* AuZn3 in Pmmn, Mössbauer hyperfine parameters of 197Au: r2SCAN meta-GGA quadrupole splitting (Au) -0.32 mm/s, field gradient Vzz (Au) -2.76 ×10²¹ V/m², field gradient's asymmetry (Au) 0.73
* Co3IrGa4 in I4/mmm, 193Ir Mössbauer spectrum: r2SCAN meta-GGA quadrupole splitting (Ir) -0.64 mm/s, field gradient Vzz (Ir) -4.13 ×10²¹ V/m², field gradient's asymmetry (Ir) 0.00
* La2NiIr in Amm2, 193Ir Mössbauer spectrum: r2SCAN meta-GGA quadrupole splitting (Ir) 2.45 mm/s, field gradient Vzz (Ir) 15.8 ×10²¹ V/m², field gradient's asymmetry (Ir) 0.20
* Zr3Ru2Au in P4/mmm, Mössbauer hyperfine parameters of 197Au: r2SCAN meta-GGA quadrupole splitting (Au) 0.07 mm/s, field gradient Vzz (Au) 0.69 ×10²¹ V/m², field gradient's asymmetry (Au) 0.00